Computed values

r²SCAN ΔSCF predicts that Be on In's site next to S on P's site in zinc-blende InP [F-43m] (charge 0, atom: S with 1 Be at 2.36 Å and 3 In at 2.64 Å, part of the defect) (remark: such values missed their lab check, which had only other elements; one k-point can split like atoms by about 0.3 eV) has a S 2p core-level binding energy shift relative to substitutional S on the P site in charge state +1 of -0.30 eV, an initial-state term of ΔE_B(S 2p) (reference: S on the P site, defect charge +1) of -0.32 eV and a final-state screening term in ΔE_B(S 2p) relative to S_P(q = +1) of 0.02 eV.

rev-vdW-DF2 predicts that the reaction HfCp(NH)Cl2* + H* → HfCp(NH)Cl* + HCl* on Hf/N-terminated HfN(100) (remark: this method missed its lab check; the surface itself rearranges; freeing the products takes more than this barrier; only an estimate, as no saddle converged; a reactant or product has no intact minimum) has an activation energy relative to the separately adsorbed reactants of 2.12 eV.

RPBE//rev-vdW-DF2 gives Ru(CO)4 adsorbed on Al-terminated RuAl(100) precovered with 1.9 CH3CH(CH2)CH3 per nm² (1.07 nm² cell) (remark: the same calculation in rev-vdW-DF2 missed its lab check on clean surfaces; an adsorbed state may be short-lived; it may split as it lands) an adsorption energy E_ads (negative = bound) of -1.13 eV and a coverage-induced change in adsorption energy from the clean surface (positive if weaker) of 0.84 eV.

HSE06 gives Ca on Hf's site next to a vacancy of O in monoclinic HfO2 [P21/c] (in its lowest form at each charge) (remark: not checked against measurements) a defect relaxation volume in charge state -2 at E_F = E_VBM of 6.1 Å^3, a relaxation volume ΔV_rel of the -2 charge state, Fermi energy at the conduction band edge of 6.0 Å^3, a strain derivative of the defect formation energy, dE_f/dε, for biaxial tension in the (001) plane, q = -2, E_F at the VBM of -183 meV/% and a strain sensitivity of the charged-state formation energy at the VBM, q = -2, uniaxial tensile stress along [100], signed per unit tensile strain of -108 meV/%.

ωB97M-V//ωB97X-D3(BJ) gives the gas-phase dissociative electron attachment e⁻ + CoCp(chd) → CoCp⁻ + chd (chd: 1,3-cyclohexadiene) (remark: not checked against measurements; a structure keeps a stray imaginary mode) a thermodynamic threshold (T = 0 K) of 1.55 eV.

r²SCAN+rVV10 predicts that a single adatom of Ir on a one-layer-thick MoTe2 sheet (remark: this method missed its lab check on barriers) has a ΔE_hop, easy direction of 1.160 eV.

HSE06 on r²SCAN geometries gives an O atom (bonded to 4 In; 2.89 Å from the defect) at an O vacancy holding one H (charge +1; as H on metal; the missing O was bonded to 1 In and 2 Zn; nearest metals Zn at 1.9 Å, In at 1.9 Å, Zn at 2.4 Å, In at 3.4 Å and In at 3.5 Å) in a-In-Zn-O (cation ratio In:Zn = 2:1) (remark: such values missed their lab check; a learned potential made the glass) a C_Q (e²qQ/h) of ¹⁷O of 1.30 MHz.

transition-state theory on HSE06-D3(BJ)//r²SCAN+rVV10 with a ωB97M-V cluster correction predicts that the etch step (*Ge)2(*GeH)Ge(OH) + HF(g) → (*Ge)(*GeH)GeF(OH) + *GeH (HF breaking the Ge-Ge back bond) on germanium (100) surface in the 2×1 reconstruction with one hydrogen atom at each end of every dimer (1.28 nm² surface cell) (remark: r2SCAN+rVV10 missed its lab check on barriers) has a log10(r/s⁻¹) for barrier crossing per vacant site from the gas at 1 Torr and 25 °C of -20.2, a log10(r/s⁻¹) for barrier crossing per vacant site from the gas at 1 Torr and 250 °C of -10.5, a log10(r/s⁻¹) for barrier crossing per vacant site from the gas at 1 Torr and 600 °C of -5.3, a log base 10 of the per-second reaction rate constant of the adsorbed species at 25 °C of -19.4, a log base 10 of the per-second reaction rate constant of the adsorbed species at 250 °C of -5.8 and a log base 10 of the per-second reaction rate constant of the adsorbed species at 600 °C of 1.5.

LAK on r²SCAN geometries gives a Zn atom (neighbours O at 1.93, 1.94 and 1.97 Å; H at 1.67 Å; nearest metal Zn at 2.72 Å; 1.67 Å from the defect) at an O vacancy holding two H (charge 0; as two H on metals; the missing O was bonded to 3 In; nearest metals In at 1.9 Å, In at 2.3 Å, In at 2.4 Å, Zn at 3.2 Å and Zn at 3.3 Å) in amorphous In-Zn oxide (In:Zn = 1:1) (remark: such values missed their lab check; a learned potential made the glass; includes a lasting rearrangement of the glass) a ⁶⁷Zn quadrupolar coupling constant C_Q of -10.0 MHz and a η (EFG) of 0.57.

r²SCAN on HSE06 geometries gives a pair made of a Ti atom occupying a Zr lattice site and the O vacancy (Ti_Zr–V_O) in baddeleyite (zirconia) (charge -1, spin 1/2, on the O site with 3 Zr at a mean 2.09 Å, about C1 symmetry, nucleus: Zr with 6 O at 2.04 to 2.29 Å, 3.85 Å from the atom with the most spin) (remark: not checked against measurements; the sign means little, as η is near 1) a quadrupole interaction constant eQV_zz/h for zirconium-91 of 40.7 MHz.

PBE0-D3(BJ)//ωB97X-D3(BJ) predicts that the product adduct in the gas-phase ligand-exchange reaction of MoH2Cl2 with AlH3 to give MoH3Cl and AlH2Cl (2S+1 = 3) (remark: not checked against measurements) has a relative enthalpy at 298 K (vs. separated reactants) of -187.6 kJ mol⁻¹.

r²SCAN+rVV10 gives a ferroelectric Pca2_1 ZrO2(111) film sandwiched between Ru(0001) electrodes under short-circuit conditions (6 cation planes thick, hcp Ru strained to fit the film, abrupt single-domain model, polarization counted from cubic fluorite, with 1/2 H added for each outermost cation at its top interface, polarized toward the top interface, at the interface that the polarization points toward) (remark: not checked against measurements) an areal density of contacts between zirconium in the film and ruthenium in the electrode of 28.4 per nm², a d_min(Zr_film–Ru_electrode) of 3.00 angstrom and a mean contact distance d(Zr_film–Ru_electrode) of 3.41 angstrom.

r²SCAN predicts that a Ta atom occupying a Si lattice site (Ta_Si) in zircon (ZrSiO4) has a distance between Ta and its nearest neighbor O in the +1 charge state of 1.82 angstrom, an off-center displacement of Ta (charge state +1) of 0.00 angstrom, a distance between Ta and its nearest neighbor O in the 0 charge state of 1.87 angstrom, an off-center displacement of Ta (charge state 0) of 0.00 angstrom, a distance between Ta and its nearest neighbor O in the -2 charge state of 1.90 angstrom and an off-center displacement of Ta (charge state -2) of 0.43 angstrom.

PBEsol predicts that diffusion of the pair of substitutional Sn and a vacancy on Ni sites along the (011) twin boundary in MnP-type NiSi (remark: not checked against measurements; the defect's lowest form includes an antisite, and might come apart; a path might leave an antisite behind) has a migration barrier along [100] of 1.80 eV, a migration barrier along [01-1] of 2.51 eV, an excess migration barrier over bulk for the easiest direction of -0.66 eV and a migration barrier in the easiest direction minus the bulk's, plus the segregation energy of -1.36 eV.

r²SCAN gives CdTe (F-43m) with I on 3.12% of the Te sites (4.5×10²⁰ cm⁻³) (periodic array of neutral dopants, at the undoped r2SCAN+rVV10 lattice, no spin-orbit coupling) (remark: the same calculation in HSE06 missed its lab check) a Burstein–Moss shift ΔE_BM (undoped host, rigid bands, same electron concentration) of 1.109 eV, a Drude effective mass of the dopant-free host with as many conduction electrons, modelled with rigid bands of 0.360 m_0 and a rigid-band unscreened plasma energy of the pristine host at equal electron density of 1.31 eV.

HSE06 on r²SCAN geometries gives an O atom (bonded to 2 Ga and 1 Zn; 2.58 Å from the defect) at an O vacancy holding two H (charge +2; as one H on metal and a hydroxyl; the missing O was bonded to 2 Ga and 1 Zn; nearest metals Ga at 1.8 Å, Ga at 2.1 Å, Zn at 2.5 Å, Ga at 2.9 Å and Ga at 3.1 Å) in amorphous Ga-Zn oxide (Ga:Zn = 5:1) (remark: such values missed their lab check; a learned potential made the glass) a C_Q (e²qQ/h) of ¹⁷O of 3.29 MHz.